GeₓTi₁₋ₓO₂ (x = 0.5) (P4₂/mnm, #136), substitutionally disordered alloy by r2SCAN -> alloy formation energy relative to the end members 24.8 meV/atom, enthalpic interaction parameter 0.298 eV per shared site, ρ 5.17 g/cm3, relative excess volume V^E/V_Vegard 0.3 %
Ca₂Al₂Sn₂O₉ (Pbcn, #60), antisite Sn on the Al sublattice, in the growth environment that most promotes this defect by r2SCAN with HSE06 band edges (remark: further charges may be stable) -> defect formation energy ΔH_D,q (q = +1, E_F = E_V) -1.93 eV, defect formation energy ΔH_D,q (q = -1, E_F = E_V) 6.96 eV
Gd₂Si₂O₇ (011̄) surface (P1̄, #2), top layer O, then O and GdO by r2SCAN -> outward displacement of the outermost O atoms relative to the slab centre -0.02 Å
CaAgSb (Pnma, #62), Li replacing Ca by HSE06 -> (-/0) charge transition level above the VBM 0.00 eV, (-/0) charge transition level below the CBM 0.42 eV
orthorhombic Ca₂Si (Pnma, #62), P replacing Si by r2SCAN with HSE06 band edges (remark: further charges may be stable) -> (0/+) charge transition level above the VBM 0.70 eV, (0/+) charge transition level below the CBM 0.01 eV
ordered Ge₀.₅Si₀.₅As₀.₅P₀.₅ (P3m1, #156) by HSE06 -> computed E_g (monolayer) 1.72 eV
Nd₃Si₂S₈Br (110) surface (C2/c, #15), top layer a half layer of Br, then Nd, from the bulk band edges by r2SCAN (remark: 4f levels left out) -> E_vac − E_VBM 6.5 eV
Na₂Ge₃P₃ (C2/m, #12), C replacing P, Wyckoff position 4i (0.37, 0, 0.44), at the chemical potential limit that most favours the defect by r2SCAN with HSE06 band edges (remark: further charges may be stable) -> defect formation energy ΔH_D,q (q = -1, E_F = E_V) 2.93 eV